First-principles data

TaRhIr2 [No. 123]; DFT-r2SCAN (remark: doubtful: it includes the strain energy of another functional's geometry); heat of formation -0.72 eV atom⁻¹
CaLaSn2O6 [No. 155]; DFT-PBE; heat of formation -2.23 eV atom⁻¹
Co8Si3Ge [No. 6], FM ordering; DFT-PBE (remark: doubtful); heat of formation -0.37 eV atom⁻¹
BiSb [No. 221]; DFT-r2SCAN; heat of formation 0.29 eV atom⁻¹
SbInS2Te [Imm2]; DFT-PBEsol (remark: doubtful: it includes the strain energy of another functional's geometry); heat of formation -0.15 eV atom⁻¹
In3As2Sb [No. 8]; SevenNet-l3i5 (machine-learned potential); heat of formation -0.19 eV atom⁻¹
CsMnI3 [No. 194]; DFT-PBE; heat of formation -1.04 eV atom⁻¹
HfSnSiGeO8 [No. 44]; WC (remark: doubtful: it includes the strain energy of another functional's geometry); heat of formation -2.31 eV atom⁻¹
HfSiCSn [No. 25]; DFT-PBEsol; heat of formation 0.37 eV atom⁻¹
W4S5Se3 [Pm], Pm order with 25% unlike pairs; PET-OMAD-S+D3(BJ) (machine-learned potential); heat of formation -0.85 eV atom⁻¹
NaLiNi4O6 [No. 164]; revPBE (remark: doubtful: it includes the strain energy of another functional's geometry); heat of formation -0.85 eV atom⁻¹
WS2 [No. 136]; DFT (LDA); heat of formation -0.67 eV atom⁻¹; vs experimental value: WS2 (C7, P63/mmc): formation enthalpy -259.4 kJ/mol (298.15 K)
BaSiO3 [No. 38]; MACE-MPA-0 (machine-learned potential); heat of formation -2.81 eV atom⁻¹; vs experimental value: BaSiO3 (P212121): formation enthalpy -1623.6 kJ/mol (298 K)
Rb2AuGaCl6 [No. 225]; DFT-PBE (remark: doubtful: it includes the strain energy of another functional's geometry); heat of formation -1.26 eV atom⁻¹
WCoNiSi6 [No. 156]; MACE-MPA-0 (machine-learned potential); heat of formation -0.21 eV atom⁻¹
CdSn2As2 [No. 166]; PET-MAD-S 1.6 (machine-learned potential); heat of formation -0.08 eV atom⁻¹